crystal	space group	system	functional	remark	oxygen-17 hyperfine interaction tensor eigenvalue closest to zero [MHz]	principal component of A(¹⁷O) with the second-largest magnitude [MHz]	¹⁷O principal hyperfine coupling constant (largest in magnitude) [MHz]	core-polarization contribution to the ¹⁷O isotropic hyperfine coupling constant [MHz]
MgO	Fm-3m	Na on Mg's site, charge 0, spin 1/2, about Cs symmetry, nucleus: O with 5 Mg at 2.13 to 2.17 Å and 1 Na at 2.23 Å, with the most spin	hybrid DFT (HSE06)	HSE06, which gave the structure, may spread the hole too far; its structure isn't quite that of the measured centre	54.5	55.0	-201	72.3